Calculated properties

When NiV11O18 (P1) is calculated with r2SCAN+U (remark: the magnetic order is undecided), the magnetic moment is 0.63 Bohr magnetons per atom.
When the (11-20) face of HfCoGa (P-62m, #189) is calculated with r2SCAN meta-GGA, the E_surf is 2.19 J/m^2.